DFT results

Task: estimate the hybrid DFT (HSE06) result for substitutional O on an As site near the Al2O3/In0.5Ga0.5As(001) interface with As-terminated In0.5Ga0.5As (d = 4.4 Å into In0.5Ga0.5As, interface 1: upper As-term. In0.5Ga0.5As(001)/Al2O3) (remark: one site in one model; shallow levels aren't counted; includes a wider rearrangement of the stack).
Answer: charge state with minimum formation energy at the In0.5Ga0.5As VBM 1 e and stable charge state at the CBM of In0.5Ga0.5As -1 e

Q: What does ωB97X-D3(BJ) give for gaseous GaMe(OAc) (name: (acetato)(methyl)gallium)?
A: The central atom–ligand distance d(Ga–C) is 1.989 Å, the central atom–ligand distance d(Ga–O) is 2.052 Å, the θ_C-Ga-O is 109 deg and the θ(O–Ga–O) is 64 deg.

Q: What does optB88-vdW//rev-vdW-DF2 give for C2H2 adsorbed on Si-terminated C54-TiSi2(111) (remark: the same calculation in rev-vdW-DF2 missed its lab check)?
A: The adsorption energy E_ads (negative = bound) is -2.43 eV and the formation energy relative to CH4(g) and H2(g) is 2.00 eV.

Q: What does ωB97M-V/SMD//B3LYP-D4 give for the aqueous cleavage of the Zr-O bond of ZrF3-OZr(OH)3 (a cluster model of ZrO2) by HF2⁻ (3 further explicit waters, etchant at 1 mol/L, a path on which the metal first binds the new group) (remark: this method missed its lab check; the change with temperature is unreliable; the metal has fewer neighbors than in many solids, so may react far more easily than its film; the metal may hold too few waters; ωB97M-V's barriers on metals are below measured ones; forms with a further bridge, which can be much lower, were left out)?
A: The Gibbs free energy of activation ΔG‡ at 80 °C for the greatest climb from the reactants or any previously reached minimum is 50.5 kJ mol⁻¹ and the log10 of the per-bond transition state theory rate in s⁻¹ at 80 °C in 1 M etchant is 5.4.

Q: What does DFT-PBEsol give for vacancy-compensated La-doped Pca2₁ HfO2, La on 6.25% of cation sites and vacancies on 1.56% of O sites ((111)-oriented film, ε = -3% (biaxial), one Hf30La2O63 special quasirandom structure, monodomain, x1 along the long cell axis, x3 along P referenced to fluorite) (remark: not checked against measurements)?
A: The stiffness coefficient C44 is 81 GPa, the stiffness coefficient C55 is 75 GPa and the stiffness coefficient C66 is 111 GPa.

Task: estimate the RPBE//rev-vdW-DF2 result for the reaction SiCl3CH3* → SiCl2CH3* + Cl* on Si-terminated MnP-type RhSi(011) (axes b < a < c) (remark: not checked against measurements).
Answer: reaction energy with each species adsorbed separately -0.76 eV

Task: estimate the LAK on r2SCAN geometries result for a Zn atom (neighbours O at 1.98, 1.98, 2.06 and 2.15 Å; nearest metal Ga at 2.82 Å; 2.01 Å from the defect) at an O vacancy (charge +1; the missing O was bonded to 2 Ga and 1 Zn; nearest metals Ga at 1.6 Å, Zn at 2.0 Å, Ga at 2.5 Å, Zn at 2.9 Å and Ga at 3.1 Å) in a-GaZnO (Ga:Zn = 2:1) (remark: not checked against measurements; a learned potential made the glass; the isotropic part lacks core polarization; this form is never the stable one in HSE06).
Answer: ⁶⁷Zn isotropic hf coupling 34.5 MHz, smallest-magnitude principal value of the ⁶⁷Zn hyperfine tensor 29.5 MHz, ⁶⁷Zn hyperfine principal value (intermediate in magnitude) 32.8 MHz and ⁶⁷Zn hyperfine coupling Azz (largest-magnitude principal value) 41.0 MHz

Task: estimate the transition-state theory on r2SCAN+rVV10 result for the etch step (*Si)SiCl3 + *Ge-Cl → *Si-*Ge + SiCl4(g), where the two that stay were already bonded before the step (SiCl4 leaving, with a neighbour's Cl; once the site has reacted with 2 HCl) on Si0.5Ge0.5(100)-(2×1), with one Cl on each dimer atom (1.22 nm² supercell) (remark: this method missed its lab check on barriers; includes the strain of a crowded layer; one random arrangement of the alloy).
Answer: lg(k/s⁻¹) for passage over the barrier at 25 °C -8.3, lg(k/s⁻¹) for passage over the barrier at 250 °C 1.0 and lg(k/s⁻¹) for passage over the barrier at 600 °C 5.9

Task: estimate the RPBE result for Pd5AgP (palladium silver phosphide) [P4/mmm] (remark: not checked against measurements).
Answer: G/A (ballistic) across (001) 0.551 ×10¹⁵ S/m², G/A (ballistic) across (100) 0.545 ×10¹⁵ S/m², G/A (ballistic) across (110) 0.585 ×10¹⁵ S/m², G/A (ballistic) across (101) 0.558 ×10¹⁵ S/m², G/A (ballistic) across (111) 0.574 ×10¹⁵ S/m² and average Sharvin conductance per unit area over all plane orientations 0.560 ×10¹⁵ S/m²

Q: What does ωB97M-V//ωB97X-D3(BJ) give for gaseous BH(PH3) (name: hydrido(phosphine)boron)?
A: The cation relaxation energy (E_relaxed − E_neutral geometry) is -0.29 eV and the energy of the optimised anion relative to the vertically formed anion is -0.25 eV.

Q: What does DD-PBE0 on HSE06 geometries give for interstitial P in zinc-blende GaP [F-43m] (charge 0, spin 1/2, about Cs symmetry, nucleus: P with 4 Ga at 2.33 to 2.37 Å, 4.66 Å from the atom with the most spin, mean of 2 alike)?
A: The Voronoi spin population of the atom is 0.030 electrons.

Task: estimate the DFT (LDA) result for polar orthorhombic HfO2 whose cation sites are 12.5% Al and 6.25% Ce, with 3.12% of the O sites vacant to compensate (cell and ions relaxed to zero stress, single Hf26Al4Ce2O62 SQS cell, single-domain state, 1 along the long axis, 3 along P measured from the fluorite phase) (remark: not checked against measurements).
Answer: piezoelectric stress constant e33 -2.39 C m⁻², piezoelectric stress constant e31 -0.94 C m⁻², piezoelectric stress constant e32 -1.61 C m⁻², piezoelectric stress constant e15 0.06 C m⁻² and piezoelectric stress constant e24 0.72 C m⁻²

Task: estimate the r2SCAN+rVV10 result for MgO:Be (rock salt, 2 Be_Mg in 16 f.u.) (coherent (001) epilayer on TiN, single SQS cell with P1 symmetry) (remark: not checked against measurements).
Answer: average Be–ligand bond length 1.622 Å, smallest nearest-neighbor distance around Be 1.589 Å, Be-site ECoN 3, maximum deviation of beryllium from its ideal crystallographic position 0.82 Å, average Mg–ligand bond length 2.092 Å and smallest nearest-neighbor distance around Mg 2.000 Å

Q: What does rev-vdW-DF2 give for Mg in place of one Si atom 3.5 Å below the Ni-terminated δ-Ni2Si(100) surface (axes b < a < c)?
A: The Mg z-coordinate relative to the top atoms of the clean slab (positive towards vacuum) is -3.63 Å, the Mg displacement from the ideal lattice site is 0.11 Å, the minimum Mg–Ni interatomic distance is 2.41 Å, the QTAIM charge of Mg is 1.49 e and the maximum relaxation distance of any host atom is 0.24 Å.

Task: estimate the transition-state theory on rev-vdW-DF2//r2SCAN+rVV10 result for the reaction O-H* + Ru(tmm)(CO)3 → O-Ru(CO)3(tmm·H)* (Ru(tmm)(CO)3 = tricarbonyl(trimethylenemethane)ruthenium) at a full inhibitor layer of aniline (bound by aniline + OH* → C6H6N* + H2O; 2.7 per nm²) on amorphous TiO2 surface bearing 4.1 OH groups per nm² (at a gas pressure of 10 Pa, in a 1.46 nm² simulation cell) (remark: not checked against measurements; an unconfirmed saddle; one patch of a glass that a learned potential made; other bonds change too; with estimated vibrations).
Answer: log10 kr (reverse reaction, kr in s⁻¹) at 250 °C -3.9

Q: What does r2SCAN+rVV10 give for non-ferroelectric orthorhombic Hf0.25Zr0.75O2 with Pbcn symmetry (cell and ions relaxed to zero stress, single Zr24Hf8O64 SQS cell)?
A: The volume per cation site is 36.74 Å3.

Q: What does HSE06-D3(BJ)//r2SCAN+rVV10 give for the reaction O-Co(C5H5)* + H2O + H2O → O-Co(OH)* + CpH + H2O (co-reactant's ligand exchange; following O-H* + CoCp2 → O-Co(C5H5)* + CpH; the grafted Co is bonded to one O and one OH of the surface) on low-cristobalite SiO2(101) with 4.9 single silanol groups per square nanometre (1.63 nm² supercell) (remark: not checked against measurements; the reference surface isn't in its lowest form; the reference surface relaxed to a lower form)?
A: The coadsorption energy Eco-ads of both molecules before they react, negative if bound is -1.54 eV, the E(separated products) − E(separated reactants) is 0.52 eV, the reaction energy to the adsorbed product state, referenced to the separated reactants, before desorption is -0.21 eV and the combined desorption energy of both gas-phase products is 0.73 eV.

Q: What does rev-vdW-DF2 give for Sb on In's site beside a vacancy of Se in free-standing monolayer InSe (remark: such values missed their lab check)?
A: The E(0/-) - E_VBM is 1.29 eV, the E_CBM - E(0/-) is 0.17 eV, the (0/-1) charge transition level relative to the vacuum level is -4.86 eV, the E(-/2-) - E_VBM is 1.96 eV, the E_CBM - E(-/2-) is -0.50 eV and the (-1/-2) charge transition level relative to the vacuum level is -4.20 eV.

Task: estimate the DFT (r2SCAN) result for SnO2 (space group P42/mnm) with 2.08% of the Sn atoms replaced by Ge (5.7×10²⁰ cm⁻³) (regularly spaced neutral dopants, constrained to the pristine r2SCAN cell) (remark: not checked against measurements).
Answer: mean lattice strain Δa/a on cell relaxation -0.166 %, lattice strain Δc/c₀ at zero stress -0.207 %, in-plane lattice strain (⊥ c) on relaxing the cell -0.145 %, linear lattice dilation per unit dopant density -2.88 Å3 and calculated band gap change due to dopant-induced lattice strain alone 0.059 eV

Task: estimate the transition-state theory on r2SCAN+rVV10 result for the reaction [C5H7O2]* + Mo(NtBu)2(NMe2)2 → NMe2* + [C5H7O2]Mo(NtBu)2(NMe2) (Mo(NtBu)2(NMe2)2 = bis(tert-butylimido)bis(dimethylamido)molybdenum) at a full inhibitor layer of acetylacetone (enol) (bound by Hacac + OH* → C5H7O2* + H2O; 3.6 per nm²) on amorphous Al2O3 surface bearing 7.2 OH groups per nm² (at a gas pressure of 10 Pa, in a 1.11 nm² simulation cell) (remark: not checked against measurements; a lower path may exist; crowded by its periodic images; from a constrained structure, not a true saddle; one patch of a glass that a learned potential made; the slab has a lower form; with estimated vibrations).
Answer: log10 of the pre-exponential factor for the reaction from the adsorbed state in s⁻¹ at 250 °C 10.1 and base-10 logarithm of the unimolecular rate constant from the adsorbed state in s⁻¹ at 250 °C -48.5

Task: estimate the DFT (r2SCAN) result for an O atom (bonded to 1 In and 2 Ga; 2.97 Å from the defect) at an O vacancy (charge 0; the missing O was bonded to 1 In and 2 Ga; nearest metals Ga at 1.4 Å, In at 1.7 Å, Ga at 2.9 Å, Zn at 3.3 Å and Ga at 3.4 Å) in amorphous In-Ga-Zn oxide (In:Ga:Zn = 1:2:1) (remark: such values missed their lab check; a learned potential made the glass).
Answer: nuclear quadrupole coupling constant C_Q of ¹⁷O 5.38 MHz and EFG asymmetry parameter η 0.49

Q: What does rev-vdW-DF2 give for CH2NC* on Ir(111) (remark: this method missed its lab check)?
A: The formation energy relative to CH4(g), NH3(g) and H2(g) is 2.72 eV.

Task: estimate the LAK on r2SCAN geometries result for an O atom (bonded to 1 In and 3 Zn; 3.18 Å from the defect) at an O vacancy (charge 0; the missing O was bonded to 2 In and 2 Zn; nearest metals Zn at 1.7 Å, In at 1.8 Å, In at 2.1 Å, Zn at 2.9 Å and Zn at 3.5 Å) in a-InZnO (In:Zn = 1:2) (remark: such values missed their lab check; a learned potential made the glass; it may ionize in a larger cell).
Answer: nuclear quadrupole coupling constant C_Q of ¹⁷O 2.56 MHz

Task: estimate the RPBE result for Ru segregant at the Ti-terminated Ir(111)/TiN(111) coincidence interface (solute coverage 1 atom per 1.02 nm², 16:13 coincidence cell, 13.9° rotation, TiN strained 0.8% and 0.8%) (remark: not checked against measurements; an idealized interface, with no sites tried inside the TiN).
Answer: impurity segregation energy from substitutional solution in bulk iridium, energetically most favourable site (negative if bound) 0.04 eV

Task: estimate the DFT (r2SCAN) result for an O atom (bonded to 1 In, 1 Ga and 2 Zn; 3.87 Å from the defect) at an O vacancy (charge 0; the missing O was bonded to 1 In, 1 Ga and 2 Zn; nearest metals Zn at 1.8 Å, Ga at 2.1 Å, In at 2.5 Å, Zn at 2.6 Å and Zn at 2.9 Å) in a-InGaZnO (In:Ga:Zn = 1:1:2) (remark: such values missed their lab check; a learned potential made the glass).
Answer: nuclear quadrupole coupling constant C_Q of ¹⁷O -1.95 MHz and EFG asymmetry parameter η 0.84

Task: estimate the HSE06 ΔSCF on r2SCAN geometries result for an O atom (neighbours In at 2.08 Å (which has 5 O), In at 2.12 Å (6 O), In at 2.14 Å (6 O)) in non-crystalline In2O3 (sample 2, generated by quenching, no defect introduced) (remark: not checked against measurements; a learned potential made the glass).
Answer: ΔEB(O 1s) with respect to the pristine-film O average -0.05 eV

Task: estimate the LAK on r2SCAN geometries result for an In atom (bonded to 6 O; 3.21 Å from the defect) at interstitial H (charge +1; as a hydroxyl; nearest metals In at 2.4 Å, In at 2.6 Å, Zn at 2.8 Å, Zn at 2.8 Å and Ga at 2.8 Å) in amorphous InGaZnO4 quenched at 270 K/ps (remark: such values missed their lab check, which had only other elements; a learned potential made the glass).
Answer: C_Q(¹¹⁵In) 263 MHz

Q: What does RPBE + transition-state theory with r2SCAN vibrations give for PdAl [P213] (0.2 at.% excess Pd) (remark: the same calculation in r2SCAN missed its lab check on diffusion in compounds)?
A: The Arrhenius activation energy of the Al net-transport diffusion coefficient (not the tracer one) at 300 °C is 1.77 eV, the log10 D_Al (cm²/s) at 100 °C, net transport, not tracer is -26.6, the log10 D_Al (cm²/s) at 300 °C, net transport, not tracer is -18.2 and the log10 D_Al (cm²/s) at 400 °C, net transport, not tracer is -15.9.

Q: What does DFT-PBEsol give for rock-salt MgO with 4 Be for Mg in 16 formula units (one quasi-random cell, (111) film at -2% biaxial strain, space group P1, pseudocubic axes a ≤ b ≤ c, single domain at 0 K and fixed strain) (remark: the same calculation in r2SCAN+rVV10 missed its lab check; for one orientation of the dopants; r2SCAN+rVV10 misses the rise in permittivity seen in real (Be,Mg)O films)?
A: The smallest principal static dielectric constant εs,min is 8.90, the principal static dielectric constant ε2 (ε1 ≤ ε2 ≤ ε3) is 10.6 and the static dielectric constant εs (largest principal component) is 11.0.

Q: What does optB88-vdW//rev-vdW-DF2 give for CH3CCHCCH2 adsorbed on Al-terminated RuAl(100) (remark: the same calculation in rev-vdW-DF2 missed its lab check)?
A: The formation energy relative to CH4(g) and H2(g) is 4.87 eV.

Task: estimate the DLPNO-CCSD(T)/CBS//B3LYP-D4 plus ωB97M-V/SMD solvation result for Si-Si bond oxidation by Cl2 in water (silicon cluster model Si(SiH3)F2-SiH3) (multistep oxidation in 1 M etchant with 3 extra explicit solvent waters) (remark: this method missed its lab check).
Answer: Gibbs energy change ΔG for forming the prereaction complex from the separated reactants at 25 °C 30.7 kJ mol⁻¹, G(TS1) − G(separated reactants) for Si–O bond formation with H transfer at 25 °C 68.6 kJ mol⁻¹, free energy of the adduct intermediate relative to the isolated reactants at 25 °C 52.7 kJ mol⁻¹, relative free energy ΔG of transition state 2 (Si–Cl formation with rupture of Si–Si and Cl–Cl) at 25 °C with the separated reactants taken as zero 81.1 kJ mol⁻¹ and product-complex free energy at 25 °C, referenced to the free reactants -391.3 kJ mol⁻¹

Q: What does RPBE//rev-vdW-DF2 give for CH2C(CH2)CH2O* → TMM* + O* on the Ru(10-11) surface (tmm: trimethylenemethane)?
A: The ETS − EIS, with the adsorbed reactant as initial state is 0.57 eV.